formula & symmetry & method & remark & result \\
\hline
YB & R$\bar{3}$m & r2SCAN+rVV10 & - & elongation of the equilibrium crystal shape 1; flatness of the Wulff polyhedron 1.29; relative area of the most exposed facet family in the Wulff construction 31 %; ⟨γ⟩_Wulff 1.31 J/m2; energy of formation of a 5 nm nanocrystal -0.254 eV per atom; equilibrium crystal shape (ECS) sphericity Ψ 0.95 \\
Fe$_2$Co$_4$GaSi & R$\bar{3}$m & r2SCAN meta-GGA & - & elongation of the equilibrium crystal shape 1.006; flatness of the Wulff polyhedron 1; ⟨γ⟩_Wulff 2.45 J/m2; energy of formation of a 5 nm nanocrystal -0.137 eV per atom; equilibrium crystal shape (ECS) sphericity Ψ 0.94 \\
Sc$_{11}$Ge$_{10}$ & I4/mmm & r2SCAN meta-GGA & - & elongation of the equilibrium crystal shape 1; flatness of the Wulff polyhedron 1.12; relative area of the most exposed facet family in the Wulff construction 23 %; ⟨γ⟩_Wulff 1.265 J/m2; energy of formation of a 5 nm nanocrystal -0.704 eV per atom; equilibrium crystal shape (ECS) sphericity Ψ 0.98 \\
strontium zinc oxide (SrZnO$_2$) & Pnma & r2SCAN meta-GGA & - & elongation of the equilibrium crystal shape 1.01; flatness of the Wulff polyhedron 1.01; relative area of the most exposed facet family in the Wulff construction 38 %; ⟨γ⟩_Wulff 0.933 J/m2; energy of formation of a 5 nm nanocrystal -2.217 eV per atom; equilibrium crystal shape (ECS) sphericity Ψ 0.91 \\
MgTi4N5 & Immm & r2SCAN meta-GGA & - & elongation of the equilibrium crystal shape 1.02; flatness of the Wulff polyhedron 1.001; ⟨γ⟩_Wulff 1.41 J/m2; energy of formation of a 5 nm nanocrystal -1.677 eV per atom; equilibrium crystal shape (ECS) sphericity Ψ 0.81 \\
La$_3$BiO$_6$ & R$\bar{3}$ & r2SCAN meta-GGA & - & elongation of the equilibrium crystal shape 1; flatness of the Wulff polyhedron 1.14; ⟨γ⟩_Wulff 0.732 J/m2; energy of formation of a 5 nm nanocrystal -2.948 eV per atom; equilibrium crystal shape (ECS) sphericity Ψ 0.94 \\
Y$_5$Rh$_2$Bi & I4/mcm & r2SCAN+rVV10 & - & elongation of the equilibrium crystal shape 1; flatness of the Wulff polyhedron 1.3; relative area of the most exposed facet family in the Wulff construction 21 %; ⟨γ⟩_Wulff 1.15 J/m2; energy of formation of a 5 nm nanocrystal -0.535 eV per atom; equilibrium crystal shape (ECS) sphericity Ψ 0.96 \\
Cr3Te4 & C2/m & r2SCAN meta-GGA & - & elongation of the equilibrium crystal shape 1.4; flatness of the Wulff polyhedron 1.63; relative area of the most exposed facet family in the Wulff construction 39 %; ⟨γ⟩_Wulff 0.33 J/m2; energy of formation of a 5 nm nanocrystal -0.383 eV per atom; equilibrium crystal shape (ECS) sphericity Ψ 0.79 \\
Ni2Ta9S6 & P-62m & r2SCAN+rVV10 & - & elongation of the equilibrium crystal shape 1.41; flatness of the Wulff polyhedron 1; relative area of the most exposed facet family in the Wulff construction 57 %; ⟨γ⟩_Wulff 1.703 J/m2; energy of formation of a 5 nm nanocrystal -0.608 eV per atom; equilibrium crystal shape (ECS) sphericity Ψ 0.93 \\
Ca$_2$Au$_{17}$ & R$\bar{3}$m & r2SCAN+rVV10 & - & elongation of the equilibrium crystal shape 1.07; flatness of the Wulff polyhedron 1; relative area of the most exposed facet family in the Wulff construction 16 %; ⟨γ⟩_Wulff 1.15 J/m2; energy of formation of a 5 nm nanocrystal -0.070 eV per atom; equilibrium crystal shape (ECS) sphericity Ψ 0.98 \\
CaYb$_2$O$_4$ & Pnma & r2SCAN meta-GGA & - & elongation of the equilibrium crystal shape 1.13; flatness of the Wulff polyhedron 1.13; relative area of the most exposed facet family in the Wulff construction 29 %; ⟨γ⟩_Wulff 1.244 J/m2; energy of formation of a 5 nm nanocrystal -3.224 eV per atom; equilibrium crystal shape (ECS) sphericity Ψ 0.93 \\
YRh$_3$B$_2$ & P6/mmm & r2SCAN+rVV10 & - & elongation of the equilibrium crystal shape 1; flatness of the Wulff polyhedron 1.12; relative area of the most exposed facet family in the Wulff construction 25 %; ⟨γ⟩_Wulff 2.28 J/m2; energy of formation of a 5 nm nanocrystal -0.543 eV per atom; equilibrium crystal shape (ECS) sphericity Ψ 0.97 \\
La$_4$As$_3$ & I$\bar{4}$3d & r2SCAN meta-GGA & - & elongation of the equilibrium crystal shape 1; flatness of the Wulff polyhedron 1; ⟨γ⟩_Wulff 0.92 J/m2; energy of formation of a 5 nm nanocrystal -1.336 eV per atom; equilibrium crystal shape (ECS) sphericity Ψ 0.97; proportion of the equilibrium crystal habit covered by {100} faces 11.8 % \\
TiRhGe & Ima2 & r2SCAN meta-GGA & - & elongation of the equilibrium crystal shape 1.02; flatness of the Wulff polyhedron 1.05; relative area of the most exposed facet family in the Wulff construction 34.4 %; ⟨γ⟩_Wulff 1.75 J/m2; energy of formation of a 5 nm nanocrystal -0.628 eV per atom; equilibrium crystal shape (ECS) sphericity Ψ 0.95 \\
Ta$_3$Al$_2$C & P4$_1$32 & r2SCAN meta-GGA & - & elongation of the equilibrium crystal shape 1; flatness of the Wulff polyhedron 1; ⟨γ⟩_Wulff 2.59 J/m2; energy of formation of a 5 nm nanocrystal -0.239 eV per atom; equilibrium crystal shape (ECS) sphericity Ψ 0.98 \\
Mo$_2$AlC MAX phase & P6$_3$/mmc & r2SCAN meta-GGA & - & elongation of the equilibrium crystal shape 1.33; flatness of the Wulff polyhedron 1; relative area of the most exposed facet family in the Wulff construction 45 %; ⟨γ⟩_Wulff 2.16 J/m2; energy of formation of a 5 nm nanocrystal 0.059 eV per atom; equilibrium crystal shape (ECS) sphericity Ψ 0.92 \\
FeB2 & Pnma & r2SCAN+rVV10 & - & elongation of the equilibrium crystal shape 1.079; flatness of the Wulff polyhedron 1.14; relative area of the most exposed facet family in the Wulff construction 22 %; ⟨γ⟩_Wulff 3.40 J/m2; energy of formation of a 5 nm nanocrystal 0.033 eV per atom; equilibrium crystal shape (ECS) sphericity Ψ 0.95 \\
Hf$_6$Pb$_2$Si & P$\bar{6}$2m & r2SCAN meta-GGA & - & elongation of the equilibrium crystal shape 1.16; flatness of the Wulff polyhedron 1; relative area of the most exposed facet family in the Wulff construction 41.2 %; ⟨γ⟩_Wulff 1.76 J/m2; energy of formation of a 5 nm nanocrystal -0.096 eV per atom; equilibrium crystal shape (ECS) sphericity Ψ 0.96 \\
LaYBi & P4/nmm & r2SCAN meta-GGA & - & elongation of the equilibrium crystal shape 1; flatness of the Wulff polyhedron 1.31; relative area of the most exposed facet family in the Wulff construction 37 %; ⟨γ⟩_Wulff 0.75 J/m2; energy of formation of a 5 nm nanocrystal -0.654 eV per atom; equilibrium crystal shape (ECS) sphericity Ψ 0.92 \\
Nd$_5$AlSe$_4$ & I4/m & r2SCAN+rVV10 & - & elongation of the equilibrium crystal shape 1.03; flatness of the Wulff polyhedron 1; ⟨γ⟩_Wulff 0.79 J/m2; energy of formation of a 5 nm nanocrystal -1.612 eV per atom; equilibrium crystal shape (ECS) sphericity Ψ 0.83; proportion of the equilibrium crystal habit covered by {001} faces 33.8 % \\
Ca$_5$SiO$_4$(PO$_4$)$_2$ & P2$_1$2$_1$2$_1$ & r2SCAN meta-GGA & with most of the surface rearranged & elongation of the equilibrium crystal shape 1.06; flatness of the Wulff polyhedron 1.102; relative area of the most exposed facet family in the Wulff construction 31 %; ⟨γ⟩_Wulff 0.85 J/m2; energy of formation of a 5 nm nanocrystal -3.125 eV per atom; equilibrium crystal shape (ECS) sphericity Ψ 0.89 \\
Sc$_5$TiN$_4$ & C2/m & r2SCAN meta-GGA & - & elongation of the equilibrium crystal shape 1; flatness of the Wulff polyhedron 1.095; relative area of the most exposed facet family in the Wulff construction 62 %; ⟨γ⟩_Wulff 1.22 J/m2; energy of formation of a 5 nm nanocrystal -1.523 eV per atom; equilibrium crystal shape (ECS) sphericity Ψ 0.82 \\
Ti$_3$PdO & I4/mcm & r2SCAN meta-GGA & - & elongation of the equilibrium crystal shape 1.08; flatness of the Wulff polyhedron 1; relative area of the most exposed facet family in the Wulff construction 32 %; ⟨γ⟩_Wulff 2.023 J/m2; energy of formation of a 5 nm nanocrystal -1.197 eV per atom; equilibrium crystal shape (ECS) sphericity Ψ 0.98 \\
In3GaSb4 & I-42m & r2SCAN+rVV10 & - & elongation of the equilibrium crystal shape 1; flatness of the Wulff polyhedron 1.01; relative area of the most exposed facet family in the Wulff construction 56 %; ⟨γ⟩_Wulff 0.59 J/m2; energy of formation of a 5 nm nanocrystal -0.040 eV per atom; equilibrium crystal shape (ECS) sphericity Ψ 0.93 \\
Sm$_2$Ru$_3$Ge$_5$ & P4/mnc & r2SCAN meta-GGA & - & elongation of the equilibrium crystal shape 1; flatness of the Wulff polyhedron 1.43; relative area of the most exposed facet family in the Wulff construction 43.5 %; ⟨γ⟩_Wulff 1.40 J/m2; energy of formation of a 5 nm nanocrystal -0.491 eV per atom; equilibrium crystal shape (ECS) sphericity Ψ 0.95 \\
Zr$_2$Au$_3$Al$_5$ & Cmc2$_1$ & r2SCAN+rVV10 & - & elongation of the equilibrium crystal shape 1.02; flatness of the Wulff polyhedron 1.047; relative area of the most exposed facet family in the Wulff construction 23 %; ⟨γ⟩_Wulff 1.67 J/m2; energy of formation of a 5 nm nanocrystal -0.348 eV per atom; equilibrium crystal shape (ECS) sphericity Ψ 0.95 \\
double perovskite La$_2$CoIrO$_6$ & - & r2SCAN meta-GGA & - & elongation of the equilibrium crystal shape 1.05; flatness of the Wulff polyhedron 1.02; ⟨γ⟩_Wulff 1.352 J/m2; energy of formation of a 5 nm nanocrystal -2.275 eV per atom; equilibrium crystal shape (ECS) sphericity Ψ 0.95 \\
Sc$_3$SiTe$_2$ & C2/m & r2SCAN meta-GGA & - & elongation of the equilibrium crystal shape 1.01; flatness of the Wulff polyhedron 1; relative area of the most exposed facet family in the Wulff construction 67 %; ⟨γ⟩_Wulff 0.57 J/m2; energy of formation of a 5 nm nanocrystal -1.071 eV per atom; equilibrium crystal shape (ECS) sphericity Ψ 0.81 \\
La$_2$Rh$_4$P$_3$ & I$\bar{4}$m2 & r2SCAN meta-GGA & - & elongation of the equilibrium crystal shape 1; flatness of the Wulff polyhedron 1.066; ⟨γ⟩_Wulff 1.30 J/m2; energy of formation of a 5 nm nanocrystal -1.053 eV per atom; equilibrium crystal shape (ECS) sphericity Ψ 0.92 \\
Zr$_7$N$_8$ & P$\bar{1}$ & r2SCAN meta-GGA & - & elongation of the equilibrium crystal shape 1.01; flatness of the Wulff polyhedron 1.04; relative area of the most exposed facet family in the Wulff construction 30.4 %; ⟨γ⟩_Wulff 1.47 J/m2; energy of formation of a 5 nm nanocrystal -1.716 eV per atom; equilibrium crystal shape (ECS) sphericity Ψ 0.83 \\
Ti$_5$NbMn$_4$ & P4/mmm & r2SCAN meta-GGA & - & elongation of the equilibrium crystal shape 1.03; flatness of the Wulff polyhedron 1 \\
Ga$_4$NbO$_8$ & C2/m & r2SCAN meta-GGA & with most of the surface rearranged & elongation of the equilibrium crystal shape 1; flatness of the Wulff polyhedron 1.245; relative area of the most exposed facet family in the Wulff construction 27 %; ⟨γ⟩_Wulff 0.98 J/m2; energy of formation of a 5 nm nanocrystal -2.133 eV per atom; equilibrium crystal shape (ECS) sphericity Ψ 0.90 \\